Within r²SCAN, In2NAs (space group R3m, No. 160) (-1% uniaxial strain along [0001]) is found to have a cell parameter a of 3.910 Å, a cell parameter along the c axis of 38.80 Å, a calculated density of 6.178 g cm⁻³, an average nearest-neighbour interatomic distance of 2.319 Å, a minimum distance from In to its nearest neighbors of 2.155 Å and a largest In–ligand distance in the first coordination shell of 2.580 Å.
Within PBEsol, Na3V6N11 (space group P4bm, No. 100) is found to have an electron band mass of 1.41 m0.
AuSb3 (space group P4/mmm, No. 123) was studied in PBE, where its formation energy equals 0.1 eV atom⁻¹.
RbLiS (space group P6_3/mmc, No. 194) (on the lattice of KLiS) was studied in r²SCAN, where its elastic stiffness c33 equals 59.05 GPa, its elastic stiffness c44 equals 29.62 GPa, its ν (Hill average) equals 0.259, its speed of sound (longitudinal, polycrystalline) equals 4.982 km/s, its transverse sound velocity vt of the polycrystalline aggregate equals 2.842 km/s and its Debye temperature ΘD from the average sound velocity equals 332.0 K.
Experiment gives unstrained GaN (phase not stated) a band gap of 3.4 eV (direct, approximate). gallium nitride (GaN) (space group Fm-3m, No. 225) (on the lattice of AlN) was studied in PBE, where its calculated E_gap equals 1.5 eV.
Sn2SbTaO6 (space group I4/m) was studied in r²SCAN, where its electron band mass equals 0.39 m0.
Within MACE-MPA-0 (machine-learned potential), IrCo2Ni (space group P3m1, No. 156) is found to have a compression modulus of 242 GPa.
BeIBr (space group Ima2) was studied in r2SCAN+D3(BJ), where its largest I–ligand distance in the first coordination shell equals 2.415 Å.
Within r²SCAN, Mg2Zn3S4Se (space group R3m, No. 160) (on the lattice of Cd2Zn3S4Se) (remark: without LO-TO splitting) is found to have a top zone-centre optical mode of 385 cm-1.
Mo3SSe5 (space group P3m1, No. 156) was studied in rev-vdW-DF2, where its volume per atom equals 20 A^3/atom.
Within LDA, Co3SeSn2S (space group R3m) is found to have a magnetic moment per atom of 0.1 μ_B/atom.
In the lab, GaP0.5As0.5 (alloy, F-43m) shows a smallest direct gap of 2.04 eV (polycrystal, 1e+17 carriers per cm³, 300 K, electroreflectance). Within PBE0@PBE, Ga2PAs (space group F-43m, No. 216) is found to have a calculated min. direct gap of 2.549 eV.